Calculated properties

With RPBE, we obtain for Hg substituting for Al at the Σ7 (321)[-111] symmetric tilt grain boundary in fcc Al (one Hg atom per 0.30 nm² of boundary, pulled along its normal at 0 K with the lateral lattice held, 52-site bicrystal 4.9 Å across at its narrowest with boundaries 14 Å apart) (remark: not checked against measurements) a last normal stress before it first gives way of 2.8 GPa.